Calculated properties

Calculations on MgSc (Pm3̄m, cubic) (on the lattice of MgLa) with PBE yield a DOS within ~0.2 eV of E_F of 1.469 states/eV per atom and a mean Fermi velocity ⟨v_F⟩ of 3.072 10⁵ m/s.